Calculated properties

Calculations on TiAl6 in C2/m with HSEsol yield a density of states within about 0.2 eV of the Fermi energy of 0.513 states/eV per atom. With r2SCAN, we obtain for a (001)-oriented surface of LaPd4Sn2 in No. 136 (film 6.3 angstroms in thickness) a density of states within about 0.2 eV of the Fermi energy of 0.715 states/eV per atom. With LDA, we obtain for LaScPd2 in No. 123 a density of states within about 0.2 eV of the Fermi energy of 0.950 states/eV per atom and a Fermi-surface average of v_F of 4.138 10⁵ m/s. Calculations on a (11-20)-oriented surface of SrAu2AgZn2 in No. 164 (film 8.9 angstroms in thickness) with r2SCAN (remark: doubtful) yield a density of states within about 0.2 eV of the Fermi energy of 0.426 states/eV per atom. Calculations on Nb3W2Mo in P4mm with r2SCAN yield a density of states within about 0.2 eV of the Fermi energy of 0.634 states/eV per atom. With PBEsol, we obtain for a (010)-oriented surface of ZrTa2C3 in No. 15 (film 4.8 angstroms in thickness) a density of states within about 0.2 eV of the Fermi energy of 0.578 states/eV per atom. With PBEsol, we obtain for a (100)-oriented surface of FeGe2 in No. 140 (film 5.8 angstroms in thickness) (remark: doubtful) a density of states within about 0.2 eV of the Fermi energy of 0.641 states/eV per atom and a spin polarization P close to the Fermi level of -14.79 %. With PBEsol, we obtain for a (010)-oriented surface of PtSbSe in No. 31 (film 10.3 angstroms in thickness) a density of states within about 0.2 eV of the Fermi energy of 0.709 states/eV per atom.